Computed values

When the polar dissociation of an isolated AsFBr$_{2}$ molecule to AsFBr⁺ and Br⁻ by electron impact is calculated with ωB97M-V//ωB97X-D3(BJ) (remark: not checked against measurements), the minimum energy thermochemically required for the reaction at 0 K is 8.03 eV. We ran scalar-relativistic MP2 on an isolated pair of neutral Se and Pt atoms (lowest electronic state found, head-on collision, by centre-of-mass energy) (remark: not checked against measurements) and found that its turning-point distance for a collision energy of 300 eV is 0.927 Å, its turning-point distance for a collision energy of 1000 eV is 0.686 Å and its turning-point distance for a collision energy of 3000 eV is 0.507 Å. We ran r²SCAN on a Zn atom (bonded to 5 O; 3.95 Å from the defect) at an O vacancy holding two H (charge 0; as two H on metals; the missing O was bonded to 2 In and 2 Zn; nearest metals In at 1.9 Å, In at 2.2 Å, Zn at 2.3 Å, Zn at 2.3 Å and Ga at 3.4 Å) in reduced-density amorphous InGaZnO$_{4}$ (ρ = 5.24 g cm⁻³) (remark: not checked against measurements; a learned potential made the glass; with the core hole its sign may differ) and found that its Zn 1s XPS binding energy shift (initial-state approximation) referenced to the mean of all Zn sites in the defect-free film is 0.07 eV and its Zn 1s binding energy shift in the initial-state approximation, relative to the same atom without the defect is 0.07 eV. We ran HSE06 on r²SCAN geometries on a Zn atom (bonded to 3 O at 1.88 to 1.99 Å) in amorphous InZnO_x (In/Zn = 1/3) (defect-free, melt-quenched sample 4) (remark: such values missed their lab check; a learned potential made the glass) and found that its C_Q(⁶⁷Zn) is 48.9 MHz. When a neutral Bi atom on As's site in GaAs (001) (clean, c(4x4) beta reconstruction) (1.28 nm² slab cell) is calculated with HSE06-D3(BJ)//r²SCAN+rVV10 (remark: r2SCAN+rVV10 missed its lab check), the segregation energy from the eighth atomic layer to the top atomic layer (negative if favourable) is -1.41 eV, the segregation energy from the eighth atomic layer to the second atomic layer (a fourfold site next to two anions) (negative if favourable) is -0.56 eV, the segregation energy from the eighth atomic layer to the second atomic layer (a threefold site next to one anion) (negative if favourable) is -0.98 eV, the segregation energy from the eighth atomic layer to the fourth atomic layer (negative if favourable) is -0.27 eV and the segregation energy from the eighth atomic layer to the sixth atomic layer (negative if favourable) is 0.05 eV. We ran PBE0-D3(BJ) on r²SCAN+rVV10 geometries on one Ne atom in HfSiO$_{4}$ glass (at the minimum-energy site of one simulation cell, centre 3.21 Å from the closest atom of the guest-free glass, closest contact Ne···O = 3.21 Å) (remark: not checked against measurements; a learned potential made the glass) and found that its E$_{sol}$ (vs. free gas, < 0 if bound) is -0.11 eV. We ran r²SCAN+rVV10//rev-vdW-DF2 on the reaction TaNF* → TaN* + F* on N-terminated ε-TaN(10-11) (remark: the same calculation in rev-vdW-DF2 missed its lab check) and found that its barrier height from the adsorbed reactant to the transition state is 1.01 eV. We ran HSE on a F–N defect pair (F$_{O}$–N$_{O}$) in β-gallium(III) oxide (C2/m) (charge +1, spin 1/2, on the O site with 3 Ga at a mean 1.91 Å and the O site with 3 Ga at a mean 1.87 Å, about C1 symmetry, nucleus: Ga with 1 N at 1.93 Å and 4 O at 1.94 to 2.08 Å, 1.93 Å from the atom with the most spin) (remark: the isotropic part lacks core polarization) and found that its ⁶⁹Ga principal hyperfine coupling constant (smallest in magnitude) is -130 MHz, its middle principal value of A(⁶⁹Ga) by magnitude is -136 MHz and its largest-magnitude principal value of the ⁶⁹Ga hyperfine tensor is -138 MHz. We ran r²SCAN+rVV10 on wurtzite-type AlN with strontium substituted on 4.17% and hafnium on 4.17% of the cation sites (stress-free, Al$_{44}$Sr$_{2}$Hf$_{2}$N$_{48}$ SQS supercell, one configuration, monodomain) and found that its clamped-ion piezoelectric coefficient e33 is -0.46 C/m2, its ion-relaxation contribution to e33 is 2.15 C/m2 and its clamped-ion C33 is 439 GPa. When CH$_{3}$CH(CH$_{2}$)CH$_{3}$ on Al/Ir-terminated IrAl(110) is calculated with r²SCAN+rVV10//rev-vdW-DF2 (remark: the same calculation in rev-vdW-DF2 missed its lab check), the formation energy with CH$_{4}$(g) and H$_{2}$(g) as reference states is 2.30 eV. When a surface Mo atom (bonded to H and 10 Mo, and to C and In of the adsorbate; 0.3 Å above the adsorbate-free surface's top heavy atom) beside the adsorbed product of the step InMe3 → InMe2* + Me* on bare Mo(110) (coverage 0.89 per nm²) is calculated with PBEsol ΔSCF on r²SCAN+rVV10 geometries (remark: its lab check passed, but had no case like this; the product may have lower forms), the molybdenum 3d5/2 electron binding energy below the Fermi level after calibration against a single experimental peak is 227.97 eV and the binding energy offset of the molybdenum 3d5/2 photoemission peak from the substrate's own peak is 0.07 eV. When the substitution step from [MoO(O$_{2}$)$_{2}$(H$_{2}$O)$_{2}$] + H$_{2}$O$_{2}$ to [MoO(H$_{2}$O$_{2}$)(O$_{2}$)$_{2}$(H$_{2}$O)] + H$_{2}$O in water (ligand, in any protonation state: peroxide) is calculated with ωB97M-V/C-PCM//B3LYP-D4 with no outer waters (remark: not checked against measurements, and ωB97M-V/SMD's mean absolute error on binding constants is 8.1 log units), the log K at 25 °C is -3.5. We ran PBEsol on HSE06 geometries on Hf in an interstitial position in diamond cubic silicon (Fd$\bar{3}$m) (charge +1, spin 3/2, about Td symmetry, nucleus: Si with 4 Si at 2.36 Å, 8.06 Å from the atom with the most spin, mean of 24 alike) and found that its Voronoi spin population of the atom is 0.006 electrons. We ran TASK on nitrogen on the oxygen site with added hydrogen near the interface of a-HfO$_{2}$ on a-InGaZn$_{4}$O$_{7}$ (0.5 Å into the a-InGaZn$_{4}$O$_{7}$ from interface 1) (remark: one site in one model; a metastable level in HSE06; the glass itself may hold the carrier; the passivant doesn't stay bonded at the defect; its depth differs with its charge; the same calculation in HSE06 missed its lab check) and found that its (+2/+1) charge transition level above the a-InGaZn$_{4}$O$_{7}$ VBM is 0.94 eV and its (+1/0) charge transition level above the a-InGaZn$_{4}$O$_{7}$ VBM is 0.19 eV. We ran HSE06-D3(BJ)//r²SCAN+rVV10 on the reaction Mo(CO)6 → Mo(CO)5* + CO at a full inhibitor layer of benzotriazole (bound by benzotriazole + OH* → C6H4N3* + H2O; 2.1 per nm²) on amorphous SiO2 with 4.1 OH per nm² (1.45 nm² cell) (remark: not checked against measurements; one patch of a glass that a learned potential made; the slab has a lower form) and found that its ΔE$_{TS}$ (vs. separated reactants) is 0.68 eV, its barrier height measured from the adsorbed state is 1.45 eV, its shift of the transition-state energy by the inhibitor, inhibited less uninhibited surface, each at its best site is 0.42 eV, its ΔE$_{r}$ for forming the adsorbed products from the non-interacting reactants is 0.25 eV and its ΔE$_{rxn}$ (separated reactants → separated products) is 0.49 eV. When the reaction N-H* + SiH(NMe2)3 → N-SiH(NMe2)2* + HNMe2 (first ligand exchange) on β-Si$_{3}$N$_{4}$(0001) surface with 6.0 NH$_{2}$/nm² and 6.0 NH/nm² (1.50 nm² slab cell) is calculated with ωB97M-V//r²SCAN+rVV10 (remark: not checked against measurements), the adsorption energy before reaction (negative if bound) is -0.66 eV, the ΔE$_{rxn}$ from the separated reactants to the separated products is -0.55 eV, the ΔE$_{rxn}$ from the separated reactants to the adsorbed products, prior to desorption is -0.94 eV and the product desorption energy is 0.39 eV. We ran rev-vdW-DF2 on an ordered monolayer of the phosphonic acid C18H39O3P (R-PO(OH)2 → RPO3H* + H*, R = octadecyl, H* on a surface anion) on bare wurtzite ZnO(10-10) (coverage 2.98 molecules nm⁻², 1 per surface cell) (remark: this kind of calculation missed its lab check; such changes were mostly too negative) and found that its work function change upon coating (vacuum level shift, no band bending) is -0.56 eV. When the gas-phase ion-pair formation e⁻ + NHSiMe3 → SiMe3⁺ + NH⁻ + e⁻ (parent molecule: trimethylsilylaminyl radical) is calculated with ωB97M-V//ωB97X-D3(BJ) (remark: not checked against measurements), the minimum energy thermochemically required for the reaction at 0 K is 9.75 eV. When the gas-phase ion-pair formation e⁻ + BMe2Et → BMeEt⁺ + CH3⁻ + e⁻ is calculated with CCSD(T)//ωB97X-D3(BJ) (remark: not checked against measurements), the minimum energy thermochemically required for the reaction at 0 K is 10.34 eV. When the gas-phase dissociative electron attachment e⁻ + ScEtCl2 → ScEtCl⁻ + Cl is calculated with PBE0-D3(BJ)//ωB97X-D3(BJ) (remark: not checked against measurements), the minimum energy thermochemically required for the reaction at 0 K is 4.40 eV. When cubic tantalum metal (Im$\bar{3}$m) (uniaxial tension along [111] superimposed on a constant hydrostatic tensile stress of 2 GPa, other stress components relaxed, stress and strain relative to the hydrostatic state) is calculated with r²SCAN, the relative change in volume ΔV/V$_{0}$ under 1% tensile strain is 0.3 %, the relative change in volume ΔV/V$_{0}$ under 2.5% tensile strain is 0.9 %, the relative change in volume ΔV/V$_{0}$ under 5% tensile strain is 1.8 %, the relative change in volume ΔV/V$_{0}$ under 7.5% tensile strain is 2.5 % and the relative change in volume ΔV/V$_{0}$ under 8.8% tensile strain is 2.6 %. We ran RPBE on the (21$\bar{3}$3) twin boundary in hcp Ru (remark: the same calculation in r2SCAN missed its lab check) and found that its interfacial energy of the grain boundary is 1.749 J/m². When the GeH$_{4}$/α-Al$_{2}$O$_{3}$(0001) adsorption system, fluorinated surface with 15.3 bridging fluorine atoms/nm² (molecular adsorbate, areal density 0.73 nm⁻²) is calculated with RPBE-D3//r²SCAN+rVV10 (remark: not checked against measurements), the E$_{ad}$ (negative values indicate attraction to the surface) is -0.19 eV. We ran HISS on an In monovacancy in CuAu-type As$_{2}$GaIn (total magnetic moment 1 μB for q = 0 and 2 μB for q = -1) (remark: from an extrapolated curve; such values missed their lab check) and found that its E$_{rel}$ (q = 0, from the q = -1 geometry) is 0.15 eV. When Rh(211) with adsorbed cyclo-CCCH(O)CHCHCH is calculated with optB88-vdW//rev-vdW-DF2 (remark: the same calculation in rev-vdW-DF2 missed its lab check), the formation energy relative to H$_{2}$O(g), CH$_{4}$(g) and H$_{2}$(g) is 6.20 eV. When N$_{2}$ adsorbed on the Si-terminated TiSi(210) surface (b < c < a) is calculated with detailed balance with unit sticking on RPBE//rev-vdW-DF2 (remark: the same calculation in rev-vdW-DF2 missed its lab check on binding energies), the log10(k$_{d}$/s⁻¹) for desorption at 200 °C is 12.5, the log10(k$_{d}$/s⁻¹) for desorption at 300 °C is 12.9 and the log10(k$_{d}$/s⁻¹) for desorption at 400 °C is 13.1. When the PH$_{2}$⁻ + SiH$_{3}$⁺ ion-pair channel of gas-phase PH$_{2}$(SiH$_{3}$) under electron impact is calculated with r²SCAN-D4//ωB97X-D3(BJ) (remark: not checked against measurements), the minimum energy thermochemically required for the reaction at 0 K is 10.03 eV. When Al(Me-amd)Cl$_{2}$ on CoAl(110), mixed Al/Co termination (Me-amd: N,N'-dimethylacetamidinate) is calculated with r²SCAN+rVV10//rev-vdW-DF2 (remark: the same calculation in rev-vdW-DF2 missed its lab check on binding energies; the slab's lower magnetic state isn't used), the ΔG$_{ads}$ (harmonic approximation, 200 °C, 10 Pa) is -0.73 eV, the ΔG$_{ads}$ (harmonic approximation, 300 °C, 10 Pa) is -0.39 eV and the ΔG$_{ads}$ (harmonic approximation, 400 °C, 10 Pa) is -0.05 eV. We ran B2GP-PLYP-D3(BJ)//ωB97X-D3(BJ) on the gas-phase dissociation Ru(allyl)Br(CO) → RuBr(CO) + allyl (remark: not checked against measurements; a ground state's spin is unsure) and found that its BDE at 0 K is 3.70 eV. We ran GGA-PBEsol on Zr-substituted perovskite SrTiO$_{3}$ (1 Zr on Ti sites per 4 formula units) (pseudomorphic (110) layer, equibiaxial strain 0%, crystal symmetry P1, pseudocubic axis convention a ≤ b) (remark: the same calculation in r2SCAN+rVV10 missed its lab check; for one orientation of the dopants; the cell is polar, so this may be a frozen ferroelectric's response; r2SCAN+rVV10 missed a lab check of how strain shifts anatase's soft mode; omits the quantum motion that keeps real SrTiO3 non-polar) and found that its soft-mode frequency (E ∥ a) is 91 1/cm, its soft-mode frequency ω$_{s}$ in the b direction is 38 1/cm, its soft TO mode frequency for E ∥ c is 154 1/cm, its relative weight of the soft mode in the phonon part of the permittivity (E ∥ a) is 0.12, its relative contribution of the soft mode to the lattice dielectric constant along b is 0.12 and its fractional soft-mode contribution to ε$_{ion}$ along c is 0.12. When the gas-phase reaction In(CH2tBu)Cl2 → InCl2 + CH2tBu is calculated with a collision-limit estimate on CCSD(T)//PBE0-D3(BJ) (remark: not checked against measurements), the log₁₀ of the upper-bound high-pressure-limit rate coefficient in s⁻¹ at 200 °C is -8.9, the log₁₀ of the upper-bound high-pressure-limit rate coefficient in s⁻¹ at 300 °C is -3.8 and the log₁₀ of the upper-bound high-pressure-limit rate coefficient in s⁻¹ at 400 °C is -0.2. We ran r²SCAN+rVV10 on the reaction Ru(EtCp)2 → C14H17Ru* + H* (by C-H scission, and then H2O leaves to the gas; Ru(EtCp)2 = bis(ethylcyclopentadienyl)ruthenium) at a full inhibitor layer of acetylacetone (enol) (bound by Hacac + OH* → C5H7O2* + H2O; 2.8 per nm²), less one molecule per cell, on Cu2O(100) with 5.6 bridging OH per nm² (a model of copper's native oxide) (1.43 nm² cell) and found that its Bader net atomic charge of the reacting Cu at the saddle point is 0.57 e, its Bader net atomic charge of the reacting O at the saddle point is -1.19 e, its Bader net atomic charge of the reacting C at the saddle point is -0.42 e and its Bader net atomic charge of the reacting H at the saddle point is 0.41 e.